## 3C-SiC (space group F-43m) doped with 1.5×10²¹ cm⁻³ Pb occupying 3.12% of the Si sites, neutral dopants in a periodic supercell, undoped r2SCAN lattice parameters, without SOC
TASK on r2SCAN geometries results
remark: not checked against measurements
mean energy of the Pb s level in the conduction band (above the valence band edge): 4.75 eV
bottom of the Pb s level in the conduction band (above the valence band edge): 4.43 eV
top of the Pb s level in the conduction band (above the valence band edge): 5.08 eV
filling of the Pb s level in the conduction band: 0.0 %
share on Pb of the Pb s level in the conduction band: 33 %